Simulation summary

Calculations on the reaction N-SiH2(NEt2)* + H → N-SiH2* + HNEt2 (ligand's removal by a hydrogen atom; following N-H* + SiH2(NEt2)2 → N-SiH2(NEt2)* + HNEt2; the grafted Si is bonded to one NH of the surface) on β-Si₃N₄(0001) terminated with 6.0 NH₂ and 6.0 NH groups per nm² (1.50 nm² surface cell) with HSE06-D3(BJ)//r2SCAN+rVV10 with a CCSD(T) cluster correction (remark: not checked against measurements; includes a rearrangement after desorption; the saddle covers only part of the step) yield an overall barrier (largest rise from any state to a later one, desorption included) of 0.55 eV.